First-principles data

## aluminum molybdenum oxide AlMo₂O₆ in P4₂/mnm, No. 136
DFT-HSE06 results
net spin moment: 0.00 μ_B/atom